Simulation summary

compound, system, functional, remark, "electron-capture cross section of the -1 charge state at room temperature, direct multiphonon process [cm²]"
baddeleyite-type HfO2, "titanium substituting for hafnium, spin-polarized, total moment 1 μB at charge state -1 and 2 μB at charge state -2", r²SCAN + one-dimensional multiphonon theory with HSE06 coupling, "such values missed their lab check badly, and real capture can be far faster", 4.6e-18